Relaxed structures from a DFT study of these cases:
- N on O's site with added F near the interface of amorphous SiO2 on amorphous InGaZnO4
- N on O's site near the interface of amorphous SiO2 on amorphous InGaZnO4

They can include metastable forms and reference structures, such as a clean host or a free molecule. Learned potentials proposed many of the starting structures, and made any amorphous part.

A periodic cell (FGa20In20NO149Si35Zn20, charge +2), relaxed in r2SCAN:
246
Lattice="11 0 0 0 11 0 0 0 26.3236" pbc="T T T"
O 6.939 4.55 0.043
Si 9.447 10.124 0.108
O 4.769 10.292 0.235
O 7.791 10.124 0.28
O 6.81 1.913 0.445
Zn 8.856 2.102 0.371
O 10.046 0.597 0.483
Zn 0.616 5.791 0.476
O 1.732 7.447 0.596
O 2.06 2.459 0.653
O 4.708 3.712 0.679
O 2.035 10.348 0.737
Ga 6.323 0.178 0.799
O 9.722 6.038 0.933
O 10.207 9.086 1.095
In 5.643 5.803 1.23
O 6.873 7.494 1.185
In 0.931 0.907 1.562
O 9.16 3.327 1.834
Zn 2.946 3.801 1.893
In 8.896 7.616 1.851
Ga 1.036 8.733 1.912
O 1.115 4.811 2.174
O 4.143 5.541 2.649
O 6.119 10.88 2.571
Ga 10.685 3.748 2.737
Zn 4.559 9.588 2.671
O 2.711 8.664 2.889
Zn 7.859 2.652 2.984
O 10.95 7.565 3.093
O 0.636 10.388 3.065
O 0.481 2.15 3.175
O 3.568 0.124 3.431
O 6.083 2.884 3.365
O 8.239 8.723 3.468
O 3.483 3.087 3.636
O 6.734 5.51 3.586
Zn 3.606 7.121 3.7
Ga 5.108 4.399 3.831
Zn 7.64 10.487 3.78
Zn 0.783 5.975 3.864
O 8.59 1.184 4.021
In 5.115 1.252 4.12
Ga 2.198 10.162 4.115
O 5.141 8.33 4.165
Zn 6.835 7.427 4.266
O 10.202 4.594 4.358
In 10.625 0.8 4.592
In 9.901 8.276 4.811
O 2.339 6.358 4.982
Ga 2.584 2.403 5.08
In 8.191 4.973 5.129
O 6.453 0.067 5.354
O 1.656 0.829 5.355
O 8.343 6.974 5.452
O 4.724 4.822 5.607
O 1.659 9.204 5.563
O 9.82 10.15 5.618
Zn 5.346 9.398 5.833
O 4.283 2.057 5.983
O 7.171 3.36 6.021
O 1.679 3.75 6.005
O 0.053 7.03 6.125
In 7.95 1.374 6.199
Zn 10.732 3.802 6.207
O 10.005 1.989 6.304
Ga 2.997 5.087 6.282
Ga 1.781 7.64 6.473
O 3.928 10.333 6.673
Ga 5.424 3.523 6.835
O 6.208 8.176 7.078
O 9.245 4.896 7.184
In 1.915 10.624 7.182
O 3.123 6.624 7.421
Zn 9.956 9.943 7.544
Ga 4.585 0.775 7.575
Ga 9.951 6.632 7.55
O 3.557 3.969 7.829
Zn 5.131 6.877 7.934
O 8.097 10.736 7.858
O 5.9 2.011 7.995
O 9.171 8.219 8.036
O 6.092 4.982 8.111
O 1.597 8.722 8.231
Ga 7.411 8.956 8.178
Zn 10.261 1.752 8.333
O 0.238 0.09 8.375
O 2.892 1.145 8.441
O 8.409 2.362 8.547
Ga 7.843 4.199 8.488
Ga 2.26 2.882 8.602
O 0.382 6.188 8.742
O 0.443 3.295 8.75
O 5.7 10.628 8.808
Ga 7.154 0.905 9.057
Zn 4.468 4.514 9.446
In 2.262 7.097 9.427
Ga 10.71 4.772 9.676
O 8.845 5.32 9.722
O 4.461 7.721 9.675
O 7.299 8.395 10.001
Zn 0.97 9.684 9.962
O 2.957 3.077 10.334
N 6.937 3.421 10.283
In 4.815 9.709 10.371
O 5.728 3.398 10.456
O 3.37 5.659 10.603
Ga 7.916 6.662 10.677
O 7.695 0.477 10.786
O 2.752 10.159 10.884
O 10.473 10.378 10.937
In 2.963 1.192 11.156
O 1.397 7.991 11.179
In 8.589 9.602 11.259
O 5.016 0.645 11.443
O 0.408 4.984 11.362
O 6.38 5.992 11.446
Ga 4.71 6.791 11.395
O 9.81 2.412 11.477
Zn 2.263 4.328 11.61
O 9.119 7.463 11.801
Ga 10.673 0.867 12.011
In 7.848 2.227 11.991
O 1.271 1.688 12.214
O 4.742 8.557 12.2
In 0.159 6.905 12.469
F 8.123 4.349 12.608
Zn 10.407 3.855 12.663
In 2.628 8.938 12.869
Si 5.135 1.226 12.989
O 5.973 2.632 12.956
O 4.381 5.835 13.113
O 7.604 9.484 13.12
In 6.152 4.714 13.287
O 3.611 1.497 13.359
O 9.903 10.974 13.494
O 2.332 4.273 13.558
O 2.09 6.946 13.592
O 10.217 5.512 13.735
Ga 5.756 9.164 13.726
Zn 8.56 7.872 13.77
O 5.897 0.119 13.882
O 10.459 8.37 13.88
O 1.38 10.214 13.88
Si 3.018 5.686 14.04
O 8.284 1.978 14.187
In 1.866 2.214 14.212
O 10.825 2.737 14.236
Zn 7.881 0.098 14.266
Si 10.862 9.883 14.28
O 6.586 7.643 14.477
O 4.055 9.18 14.63
Si 9.483 2.551 15.128
O 6.436 5.105 15.229
Si 9.781 5.441 15.285
O 8.632 6.609 15.496
O 3.429 5.656 15.597
Si 6.963 6.548 15.629
O 9.098 4.03 15.669
O 10.426 10.056 15.845
O 2.119 2.016 16.164
O 0.086 5.701 16.175
Si 4.057 9.607 16.212
O 9.794 1.574 16.377
O 5.444 10.424 16.414
O 7.943 10.79 16.463
O 2.792 10.484 16.655
Si 9.561 0.03 16.785
O 4.439 3.657 16.996
Si 3.584 5.023 17.089
O 6.568 7.061 17.09
O 4.213 8.318 17.157
Si 6.549 0.131 17.323
Si 2.485 0.962 17.293
O 6.291 1.726 17.388
O 2.085 4.805 17.671
Si 0.615 5.483 17.677
Si 4.98 2.504 17.99
Si 5.233 7.358 17.963
O 3.806 1.404 18.146
O 4.397 5.985 18.117
O 1.274 0.838 18.346
O 0.68 6.97 18.313
O 9.885 10.759 18.325
O 10.573 4.561 18.498
O 6.62 10.504 18.806
Si 10.912 0.708 19.174
O 10.095 2.088 19.346
O 5.812 8.033 19.328
O 5.406 3.143 19.415
O 2.694 8.084 19.632
Si 10.371 3.606 19.784
Si 1.236 7.388 19.756
Si 5.95 9.552 19.936
O 4.42 9.951 20.294
O 3.197 4.065 20.486
O 0.252 8.445 20.481
O 0.256 0.076 20.605
O 0.719 3.557 20.664
Si 4.779 3.881 20.699
O 9.132 4.159 20.688
O 1.391 6.066 20.661
O 5.38 5.378 20.902
Si 3.414 8.832 20.879
Si 1.831 4.598 21.139
O 6.742 9.693 21.328
Si 0.691 9.734 21.372
O 2.273 9.618 21.707
O 4.143 7.682 21.78
O 5.033 3.009 22.039
Si 5.097 6.417 22.11
Si 8.87 3.977 22.269
O 6.541 6.981 22.522
O 7.601 3.035 22.555
O 1.974 4.696 22.746
O 10.956 9.748 22.788
Si 6.838 10.367 22.819
O 6.146 0.829 22.893
O 10.252 3.431 22.909
O 8.972 8.042 22.871
Si 6.172 2.43 23.022
O 8.612 5.403 23.049
O 8.439 10.629 23.014
O 4.44 5.547 23.337
Si 7.944 6.877 23.27
Si 9.509 9.488 23.39
Si 3.016 5.017 23.927
O 6.248 9.43 23.982
Si 10.666 3.409 24.47
O 5.843 2.879 24.558
O 0.816 2.284 24.695
O 3.085 3.623 24.781
O 2.5 6.26 24.847
O 7.719 6.91 24.885
O 9.732 9.525 24.981
O 3.058 0.858 25.144
O 0.002 4.855 25.146
O 3.023 9.002 25.122
O 9.197 3.124 25.164
Si 2.306 2.317 25.363
In 8.792 5.202 25.659
In 6.304 8.379 25.697
Si 2.948 7.504 25.798
Si 3.213 10.419 25.931
Si 5.979 3.235 26.132
O 4.497 7.218 26.286

A periodic cell (FGa20In20NO149Si35Zn20, charge +2), relaxed in r2SCAN:
246
Lattice="11 0 0 0 11 0 0 0 26.3236" pbc="T T T"
Si 9.328 10.094 0.116
O 4.746 10.286 0.097
O 7.636 9.978 0.183
O 6.734 1.902 0.413
O 9.774 0.559 0.498
O 1.561 7.479 0.513
Zn 8.846 2.159 0.593
O 4.657 3.759 0.588
Zn 0.46 5.793 0.569
Ga 6.289 0.165 0.722
O 2.175 2.499 0.732
O 2.09 10.408 0.814
In 5.414 5.812 0.915
O 9.549 6.025 0.989
O 6.625 7.503 1.168
O 10.012 9.043 1.181
In 8.623 7.581 1.869
Ga 0.943 8.737 1.869
Zn 3.032 3.876 1.956
In 1.912 1 2.187
O 9.084 3.225 2.186
O 1.098 4.736 2.179
O 6.072 10.804 2.495
Zn 4.639 9.382 2.648
O 4.325 5.419 2.683
Ga 10.736 3.61 2.843
O 2.757 8.458 2.82
O 0.018 7.484 3.074
O 6.04 2.851 3.179
O 0.755 10.243 3.151
O 3.528 10.938 3.323
O 0.502 2.027 3.358
Zn 7.888 2.47 3.451
O 3.184 2.551 3.453
Zn 3.704 7.001 3.74
O 8.192 8.554 3.665
Ga 5.575 4.521 3.773
Zn 7.433 10.293 3.829
O 7.035 5.641 3.902
Zn 0.858 5.912 3.861
In 5.047 1.219 3.996
Ga 2.282 9.825 4.132
O 8.583 0.827 4.227
O 5.176 8.242 4.248
O 10.411 4.529 4.479
In 10.67 0.597 4.647
Zn 6.879 7.423 4.845
In 10.009 8.176 4.758
O 2.449 6.145 4.954
Ga 2.568 2.205 5.161
In 8.447 4.928 5.311
O 6.212 10.916 5.274
O 1.765 0.56 5.422
O 4.799 4.581 5.448
O 7.32 3.154 5.61
O 2.683 9.018 5.701
O 8.637 6.946 5.821
O 10.534 9.847 5.774
O 4.265 1.88 5.938
Zn 5.073 9.351 5.935
O 0.246 7.025 6.102
In 7.928 1.197 6.337
O 10.121 1.833 6.319
O 1.882 3.551 6.291
Zn 10.881 3.631 6.277
Ga 3.183 4.958 6.271
Ga 1.967 7.511 6.493
Ga 5.659 3.486 6.717
O 6.246 7.959 6.892
O 9.475 4.752 7.227
In 2.027 10.473 7.251
O 3.235 6.438 7.405
Ga 10.037 6.596 7.463
O 6.156 1.822 7.61
Zn 10.008 9.815 7.633
O 4.285 10.125 7.567
O 8.129 10.505 7.572
Ga 4.533 0.947 7.672
O 6.525 4.894 7.723
O 4.002 3.915 7.904
Ga 7.527 8.778 7.94
Zn 5.332 6.588 8.009
O 1.647 8.593 8.177
O 2.774 1.238 8.284
Zn 10.385 1.64 8.323
O 9.242 8.076 8.278
Ga 2.416 3.036 8.444
O 8.515 2.22 8.469
O 0.327 10.951 8.465
Ga 7.96 4.018 8.565
O 0.481 6.109 8.699
O 0.58 3.201 8.783
Ga 6.883 1.432 9.36
In 2.346 6.968 9.405
O 4.444 7.562 9.509
Ga 10.827 4.679 9.608
O 5.089 0.667 9.687
O 6.89 9.004 9.673
O 8.988 5.017 9.75
In 4.81 9.564 9.75
Zn 4.888 4.137 9.852
O 6.641 3.229 9.986
Zn 0.916 9.615 9.957
O 3.157 3.066 10.255
O 3.431 5.582 10.659
O 6.264 5.906 10.688
O 2.855 10.074 10.699
In 3.087 1.102 10.83
O 7.65 0.649 10.869
O 10.327 10.321 10.86
Ga 8.04 6.018 10.994
In 8.387 9.592 10.987
O 1.38 7.999 11.076
O 0.429 4.939 11.35
O 9.665 2.45 11.434
Ga 4.774 6.68 11.412
Zn 2.288 4.239 11.529
O 8.998 7.429 11.627
Ga 10.569 0.874 11.849
O 1.247 1.607 11.898
In 7.594 2.505 11.893
O 4.756 8.469 12.057
N 8.214 4.57 12.296
In 0.158 6.921 12.361
Zn 10.248 3.913 12.585
O 5.697 2.704 12.711
In 2.699 8.979 12.707
O 3.569 1.078 12.905
O 7.58 9.473 12.93
O 4.51 5.7 13.194
O 9.892 0.035 13.418
O 2.126 6.908 13.431
O 2.395 4.18 13.471
F 7.516 5.005 13.453
Ga 5.75 9.154 13.546
O 5.909 0.133 13.602
Si 4.994 1.465 13.577
Zn 8.51 7.886 13.618
O 10.222 5.542 13.697
O 10.401 8.376 13.719
O 1.344 10.183 13.73
Zn 7.887 0.158 13.935
In 1.858 2.024 13.924
Si 3.017 5.647 13.919
O 10.786 2.712 14.026
O 8.173 2.076 14.082
Si 10.822 9.882 14.155
In 5.411 4.099 14.438
O 6.623 7.668 14.39
O 4.073 9.219 14.5
O 4.696 2.25 14.946
Si 9.468 2.545 14.977
Si 9.758 5.467 15.267
O 3.389 5.588 15.507
O 8.637 6.644 15.492
O 9.115 4.022 15.562
O 6.367 5.268 15.703
Si 6.979 6.724 15.679
O 10.359 10.015 15.717
O 1.95 2.041 15.918
Si 4.035 9.714 16.07
O 9.789 1.547 16.196
O 0.057 5.71 16.164
O 5.398 10.566 16.253
O 2.733 10.58 16.424
O 7.893 10.828 16.404
Si 9.512 0.02 16.657
O 4.422 3.79 17.038
O 6.592 7.475 17.045
Si 2.4 1.042 17.083
Si 3.548 5.139 17.077
O 4.151 8.491 17.106
Si 6.501 0.198 17.23
O 6.269 1.797 17.363
O 2.066 4.927 17.683
Si 0.561 5.532 17.685
O 3.713 1.482 17.947
Si 4.928 2.541 17.934
Si 5.207 7.552 17.895
O 4.409 6.155 17.99
O 1.214 0.923 18.17
O 9.871 10.778 18.197
O 0.581 7.023 18.307
O 10.545 4.579 18.506
O 6.468 10.553 18.711
Si 10.89 0.727 19.05
O 10.052 2.092 19.28
O 5.706 8.117 19.331
O 5.321 3.098 19.403
O 2.61 8.129 19.63
Si 10.315 3.597 19.776
Si 1.163 7.408 19.756
Si 5.862 9.642 19.907
O 4.339 10.009 20.339
O 3.11 4.018 20.424
O 0.279 0.059 20.455
O 0.169 8.425 20.519
O 1.343 6.045 20.595
O 0.643 3.532 20.679
Si 4.691 3.866 20.668
O 9.095 4.136 20.717
O 5.248 5.381 20.854
Si 3.338 8.863 20.889
Si 1.769 4.58 21.101
O 6.733 9.798 21.249
Si 0.611 9.759 21.343
O 2.182 9.619 21.727
O 4.069 7.697 21.766
O 4.96 3.026 22.02
Si 5.018 6.422 22.074
Si 8.82 3.975 22.303
O 6.494 6.955 22.425
O 7.533 3.048 22.558
O 1.928 4.69 22.698
O 10.819 9.861 22.724
Si 6.743 10.378 22.784
O 6.059 0.842 22.869
O 8.906 8.055 22.871
Si 6.098 2.439 23
O 10.162 3.419 23.01
O 8.552 5.415 23.075
O 8.318 10.619 23.123
Si 7.858 6.897 23.242
O 4.377 5.57 23.328
Si 9.435 9.499 23.423
O 6.066 9.377 23.837
Si 2.933 5.048 23.895
O 5.76 2.887 24.527
Si 10.583 3.425 24.578
O 2.361 6.33 24.725
O 0.75 2.339 24.828
O 2.986 3.689 24.799
O 7.574 6.943 24.853
O 9.719 9.457 25.007
O 3.001 0.909 25.142
O 2.841 9.076 25.072
O 10.912 4.918 25.176
O 9.146 3.159 25.331
Si 2.261 2.361 25.431
In 8.714 5.266 25.61
In 6.177 8.463 25.631
Si 2.758 7.563 25.696
Si 3.151 10.459 25.9
Si 5.954 3.218 26.094
O 4.313 7.275 26.178
O 6.89 4.554 26.317

A periodic cell (FGa20In20NO149Si35Zn20, net moment 2 μB), relaxed in r2SCAN:
246
Lattice="11 0 0 0 11 0 0 0 26.3236" pbc="T T T"
O 6.872 4.569 0.018
Si 9.312 10.099 0.094
O 4.752 10.327 0.055
O 7.619 9.988 0.169
O 9.755 0.578 0.395
O 6.716 1.918 0.418
O 1.548 7.514 0.523
Zn 8.849 2.176 0.616
O 4.629 3.785 0.575
Zn 0.456 5.815 0.566
Ga 6.282 0.18 0.732
O 2.168 2.536 0.729
O 2.112 10.458 0.833
In 5.395 5.829 0.934
O 9.554 6.075 0.969
O 6.63 7.504 1.158
O 9.999 9.08 1.184
In 8.629 7.598 1.894
Ga 0.935 8.755 1.908
Zn 3.011 3.909 1.99
In 1.948 1.043 2.212
O 9.064 3.309 2.152
O 1.091 4.78 2.174
O 6.081 10.794 2.496
O 4.325 5.438 2.7
Zn 4.663 9.388 2.726
Ga 10.713 3.661 2.841
O 2.755 8.483 2.834
O 6 2.872 3.149
O 10.986 7.522 3.095
O 0.757 10.258 3.175
O 0.45 2.043 3.265
O 3.557 10.956 3.355
O 3.146 2.556 3.454
Zn 7.878 2.586 3.459
O 8.161 8.552 3.664
Ga 5.589 4.542 3.794
Zn 3.689 7.02 3.777
Zn 7.498 10.33 3.816
O 7.05 5.654 3.935
Zn 0.842 5.955 3.888
In 5.1 1.219 4.035
O 8.585 0.907 4.153
Ga 2.292 9.859 4.155
O 5.161 8.245 4.3
O 10.404 4.588 4.473
In 10.666 0.654 4.615
In 9.972 8.232 4.787
Zn 6.875 7.426 4.893
O 2.442 6.149 4.953
Ga 2.602 2.205 5.194
O 6.292 10.905 5.285
O 1.744 0.571 5.416
In 8.437 4.963 5.426
O 7.353 3.165 5.516
O 4.811 4.581 5.464
O 2.618 9.038 5.722
O 10.124 9.998 5.762
O 4.287 1.854 5.929
O 8.643 6.977 5.865
Zn 5.131 9.349 5.981
O 0.229 7.14 6.117
O 10.164 1.935 6.241
In 7.997 1.233 6.288
O 1.932 3.57 6.288
Zn 10.946 3.727 6.265
Ga 3.204 4.996 6.29
Ga 1.943 7.55 6.565
Ga 5.713 3.522 6.736
O 6.288 7.97 6.964
O 9.578 4.814 7.278
In 2.113 10.524 7.289
O 6.233 1.865 7.548
O 3.064 6.394 7.46
Ga 10.038 6.691 7.495
O 4.302 10.156 7.54
O 6.719 4.892 7.628
Ga 4.625 0.966 7.719
Zn 9.998 9.96 7.698
O 7.985 10.701 7.828
O 4.109 3.933 7.929
Ga 7.52 8.874 7.982
Zn 10.524 1.757 8.249
O 1.677 8.657 8.228
O 2.858 1.29 8.297
O 9.255 8.224 8.251
O 0.384 0.048 8.398
O 8.644 2.229 8.398
Zn 5.713 6.577 8.354
Ga 2.52 3.08 8.502
Ga 8.017 3.976 8.643
O 0.686 3.303 8.793
O 0.407 6.252 8.781
Ga 7.116 1.207 9.214
In 2.374 6.982 9.444
O 4.449 7.606 9.496
O 5.233 0.628 9.615
Ga 10.828 4.747 9.616
O 6.899 8.879 9.722
In 4.843 9.573 9.803
O 6.769 3.11 9.906
Zn 5.022 4.06 9.884
O 8.989 4.952 9.884
Zn 1.004 9.623 9.962
O 3.277 3.061 10.3
O 6.217 5.813 10.322
O 3.47 5.617 10.652
O 2.911 10.123 10.717
O 7.8 0.528 10.81
O 10.389 10.287 10.79
In 3.153 1.124 10.925
In 8.484 9.451 10.959
Ga 7.935 5.949 11.13
O 1.444 8.014 11.129
O 0.555 4.959 11.314
O 9.73 2.49 11.423
Ga 4.877 6.667 11.395
Zn 2.411 4.283 11.548
O 9.115 7.333 11.508
Ga 10.566 0.854 11.756
In 7.693 2.405 11.752
O 1.257 1.587 11.906
O 4.735 8.455 12.082
In 0.153 6.889 12.326
O 5.707 2.499 12.368
Zn 10.606 3.801 12.567
N 7.614 4.585 12.556
F 6.795 6.806 12.569
In 2.694 8.898 12.755
O 7.585 9.397 12.857
O 3.592 1.099 13.021
O 4.492 5.605 13.121
O 9.912 0.017 13.343
O 2.131 6.821 13.44
Si 5.093 1.487 13.532
O 2.36 4.115 13.487
O 5.923 0.092 13.602
O 10.108 5.474 13.582
Zn 8.47 7.825 13.585
Ga 5.751 9.143 13.564
O 10.389 8.357 13.682
Zn 7.907 0.102 13.766
O 1.348 10.16 13.756
Si 3.04 5.561 13.932
In 1.853 1.95 13.953
O 8.186 2.025 13.975
In 5.89 4.176 13.98
O 10.825 2.674 14.126
Si 10.808 9.861 14.113
O 4.028 9.212 14.517
O 5.089 2.458 14.803
O 6.63 8.094 14.835
Si 9.423 2.516 14.933
Si 9.692 5.418 15.149
O 8.609 6.636 15.372
O 8.99 3.997 15.465
O 6.274 5.415 15.488
O 3.348 5.602 15.521
Si 6.976 6.804 15.737
O 10.305 10.024 15.666
O 2.11 1.895 15.925
O 10.977 5.615 16.096
Si 4.057 9.651 16.092
O 9.684 1.544 16.194
O 5.314 10.656 16.248
O 7.848 10.771 16.448
Si 9.456 0.002 16.629
O 2.725 10.406 16.603
Si 3.531 5.085 17.047
Si 2.448 0.93 17.141
O 4.377 3.727 17.076
O 4.362 8.413 17.07
Si 6.462 0.178 17.232
O 6.727 7.181 17.291
O 6.287 1.776 17.431
O 2.023 4.876 17.636
Si 0.521 5.473 17.607
O 3.748 1.397 18.014
Si 4.923 2.505 17.957
O 4.35 6.093 18.026
Si 5.269 7.42 17.961
O 1.225 0.921 18.202
O 0.54 6.975 18.229
O 9.88 10.755 18.158
O 10.513 4.546 18.478
O 6.411 10.473 18.693
Si 10.875 0.704 19.028
O 10.035 2.066 19.274
O 5.307 3.068 19.436
O 5.665 8.046 19.413
O 2.56 8.114 19.564
Si 1.117 7.378 19.672
Si 10.292 3.576 19.754
Si 5.814 9.599 19.908
O 4.288 9.975 20.328
O 0.219 0.027 20.444
O 3.083 4.001 20.449
O 0.117 8.392 20.443
O 1.311 6.034 20.539
O 0.612 3.529 20.675
Si 4.665 3.842 20.68
O 9.069 4.107 20.698
Si 3.281 8.822 20.841
O 5.23 5.355 20.86
Si 1.735 4.586 21.087
O 6.68 9.809 21.25
Si 0.552 9.709 21.298
O 3.993 7.655 21.732
O 2.121 9.565 21.685
O 4.93 3.014 22.044
Si 4.974 6.411 22.059
Si 8.79 3.962 22.286
O 6.439 6.966 22.416
O 7.514 3.019 22.544
O 1.878 4.745 22.685
O 10.777 9.796 22.691
O 8.855 8.032 22.849
Si 6.711 10.371 22.787
O 6.033 0.836 22.907
Si 6.077 2.436 23.016
O 10.135 3.429 23.007
O 8.496 5.404 23.029
O 8.293 10.601 23.112
Si 7.806 6.877 23.227
O 4.34 5.573 23.322
Si 9.395 9.466 23.41
O 6.045 9.357 23.832
Si 2.888 5.079 23.889
O 5.757 2.911 24.536
Si 10.553 3.447 24.578
O 2.34 6.369 24.725
O 0.723 2.363 24.829
O 2.947 3.716 24.78
O 7.534 6.921 24.836
O 9.683 9.415 24.993
O 2.978 0.941 25.131
O 2.824 9.111 25.083
O 10.893 4.94 25.166
O 9.117 3.183 25.329
Si 2.235 2.39 25.435
In 8.692 5.278 25.636
In 6.166 8.474 25.644
Si 2.743 7.597 25.708
Si 3.15 10.498 25.905
Si 5.937 3.235 26.11
O 4.296 7.295 26.182

A periodic cell (FGa20In20NO149Si35Zn20, charge +3, net moment 1 μB), relaxed in r2SCAN:
246
Lattice="11 0 0 0 11 0 0 0 26.3236" pbc="T T T"
O 6.946 4.56 0.041
Si 9.45 10.121 0.096
Zn 8.867 2.087 0.323
O 7.794 10.125 0.287
O 4.733 10.3 0.324
Zn 0.642 5.798 0.444
O 10.051 0.592 0.471
O 6.827 1.924 0.471
O 1.757 7.445 0.595
O 2.063 2.456 0.665
O 4.74 3.697 0.729
O 2 10.34 0.736
Ga 6.329 0.179 0.79
O 9.749 6.014 0.953
O 10.224 9.086 1.075
In 5.659 5.812 1.236
O 6.903 7.49 1.18
In 0.917 0.918 1.568
O 9.182 3.313 1.793
In 8.927 7.616 1.841
Zn 2.966 3.801 1.885
Ga 1.045 8.754 1.878
O 1.149 4.82 2.157
Zn 4.537 9.639 2.599
O 6.125 10.949 2.576
Ga 10.702 3.766 2.691
O 4.154 5.556 2.659
Zn 7.875 2.653 2.925
O 2.704 8.691 2.877
O 10.964 7.589 3.082
O 0.618 10.413 3.077
O 0.491 2.177 3.184
O 3.551 0.154 3.425
O 8.265 8.771 3.432
O 6.204 2.931 3.63
O 3.546 3.081 3.629
O 6.734 5.551 3.558
Zn 3.618 7.158 3.675
Zn 0.821 6.004 3.814
Zn 7.642 10.518 3.762
Ga 5.117 4.431 3.85
O 8.592 1.217 4.036
In 5.108 1.267 4.103
O 5.147 8.38 4.117
Ga 2.19 10.174 4.099
Zn 6.846 7.491 4.219
O 10.211 4.614 4.306
In 10.629 0.839 4.611
In 9.915 8.327 4.79
In 8.222 5.026 5.03
O 2.354 6.394 4.971
Ga 2.603 2.421 5.07
O 6.442 0.081 5.352
O 1.653 0.872 5.377
O 8.342 7.02 5.403
O 4.741 4.843 5.633
O 1.677 9.245 5.567
O 9.824 10.191 5.626
Zn 5.331 9.397 5.806
O 4.293 2.067 6.001
O 1.697 3.785 5.965
Zn 10.761 3.83 6.145
O 0.061 7.1 6.123
In 7.92 1.389 6.165
O 9.953 2.046 6.345
O 7.268 3.515 6.274
Ga 2.998 5.121 6.272
Ga 1.794 7.676 6.462
O 3.93 10.32 6.701
Ga 5.376 3.531 6.876
O 9.351 4.982 7.079
O 6.207 8.195 7.071
In 1.91 10.656 7.192
O 3.114 6.64 7.424
Ga 4.605 0.757 7.573
Ga 9.975 6.723 7.555
Zn 9.958 9.985 7.553
O 3.554 3.976 7.831
Zn 5.127 6.909 7.94
O 8.122 10.829 7.858
O 5.93 1.978 7.979
O 9.136 8.283 8.033
Ga 7.909 4.254 8.132
O 6.058 4.962 8.218
O 1.587 8.748 8.232
Ga 7.362 9.037 8.194
O 0.234 0.148 8.38
Zn 10.222 1.801 8.36
O 2.921 1.15 8.472
Ga 2.264 2.886 8.62
O 8.371 2.502 8.735
O 0.452 3.313 8.766
O 0.358 6.228 8.765
O 5.765 10.579 8.81
Ga 7.175 0.926 9.09
In 2.244 7.113 9.428
Zn 4.439 4.555 9.466
Ga 10.652 4.792 9.648
O 8.777 5.323 9.584
O 4.445 7.706 9.677
O 7.27 8.397 10.006
Zn 0.952 9.676 9.961
O 3.015 3.095 10.34
O 5.816 3.137 10.281
N 6.937 3.405 10.418
In 4.808 9.689 10.365
O 3.334 5.662 10.617
Ga 7.873 6.628 10.614
O 7.676 0.489 10.831
O 2.74 10.139 10.874
O 10.44 10.359 10.914
In 2.942 1.176 11.12
O 1.375 7.985 11.183
O 0.356 4.963 11.342
In 8.568 9.572 11.289
O 4.992 0.624 11.409
O 6.342 5.914 11.397
Ga 4.691 6.773 11.407
O 9.768 2.379 11.51
Zn 2.214 4.314 11.6
O 9.072 7.402 11.778
Ga 10.675 0.839 11.994
O 1.254 1.707 12.169
In 7.89 2.099 12.205
O 4.73 8.534 12.197
In 0.136 6.882 12.457
F 8.096 4.265 12.634
Zn 10.396 3.834 12.67
O 5.941 2.618 12.885
In 2.609 8.923 12.874
Si 5.109 1.196 12.956
O 4.364 5.807 13.111
O 7.597 9.443 13.16
O 3.589 1.473 13.329
In 6.137 4.706 13.304
O 2.297 4.259 13.547
O 9.862 10.959 13.464
O 2.074 6.929 13.583
O 10.203 5.488 13.739
Ga 5.745 9.123 13.726
O 5.896 0.106 13.841
Zn 8.54 7.8 13.755
O 10.431 8.358 13.841
O 1.341 10.218 13.842
Si 2.995 5.666 14.039
In 1.851 2.195 14.199
O 10.792 2.681 14.23
O 8.239 1.921 14.317
Si 10.827 9.87 14.253
Zn 7.852 0.015 14.373
O 6.549 7.563 14.441
O 4.052 9.173 14.625
Si 9.49 2.523 15.186
O 6.441 5.052 15.249
Si 9.781 5.426 15.297
O 8.617 6.585 15.489
O 3.42 5.633 15.59
Si 6.947 6.511 15.631
O 9.117 4.01 15.696
O 10.398 10.035 15.819
O 2.134 2.026 16.147
O 0.084 5.707 16.18
Si 4.063 9.61 16.21
O 9.827 1.547 16.424
O 5.463 10.417 16.395
O 7.951 10.773 16.494
O 2.798 10.495 16.628
Si 9.576 -0.001 16.81
O 4.444 3.654 17.003
Si 3.578 5.013 17.091
O 6.553 7.057 17.076
O 4.211 8.327 17.162
Si 6.544 0.124 17.341
Si 2.492 0.968 17.279
O 6.295 1.719 17.395
O 2.08 4.795 17.671
Si 0.609 5.471 17.686
Si 4.984 2.501 17.997
Si 5.225 7.356 17.964
O 3.812 1.398 18.137
O 4.386 5.986 18.111
O 1.276 0.84 18.322
O 0.664 6.949 18.338
O 9.918 10.712 18.34
O 10.571 4.529 18.485
O 6.604 10.496 18.819
Si 10.934 0.689 19.177
O 10.1 2.057 19.348
O 5.814 8.022 19.328
O 5.406 3.134 19.424
O 2.683 8.059 19.648
Si 10.376 3.579 19.777
Si 1.221 7.371 19.78
Si 5.937 9.538 19.947
O 4.404 9.932 20.294
O 3.204 4.082 20.49
O 0.245 8.44 20.5
O 0.306 0.071 20.604
O 0.729 3.539 20.653
Si 4.784 3.881 20.707
O 9.133 4.13 20.675
O 1.369 6.055 20.695
O 5.404 5.37 20.91
Si 3.409 8.809 20.891
Si 1.829 4.585 21.148
O 6.721 9.68 21.344
Si 0.702 9.726 21.385
O 2.277 9.587 21.736
O 4.152 7.666 21.786
O 5.029 3.011 22.051
Si 5.108 6.405 22.118
Si 8.875 3.964 22.257
O 7.602 3.032 22.566
O 6.542 6.981 22.552
O 1.98 4.661 22.76
O 8.976 8.045 22.848
O 10.952 9.769 22.793
Si 6.825 10.368 22.826
O 6.136 0.83 22.898
O 10.262 3.423 22.893
Si 6.171 2.43 23.027
O 8.63 5.399 23.023
O 8.426 10.629 23.014
O 4.449 5.532 23.342
Si 7.967 6.867 23.255
Si 9.502 9.491 23.377
Si 3.025 5.006 23.93
O 6.232 9.455 24.012
Si 10.679 3.413 24.452
O 5.847 2.868 24.573
O 0.825 2.289 24.698
O 3.1 3.626 24.812
O 2.513 6.257 24.846
O 7.766 6.904 24.878
O 9.711 9.511 24.972
O 9.204 3.134 25.143
O 0.01 4.86 25.132
O 3.043 9.005 25.134
O 3.062 0.855 25.164
Si 2.311 2.316 25.373
In 8.812 5.199 25.665
In 6.345 8.347 25.679
Si 2.971 7.5 25.794
Si 3.201 10.418 25.949
Si 5.992 3.239 26.139
O 4.521 7.213 26.282
